DFT results

complex of hydrogen with silicon-site boron close to where SiO2 meets (001)-oriented Si, 7.8 Å from interface 1 on the Si side
functional: HISS
remark: one site in one model; one charge is only metastable; the passivant doesn't stay bonded at the defect; the same calculation in HSE06 missed its lab check
defect level (-1/-2) above E_V of silicon: 1.85 eV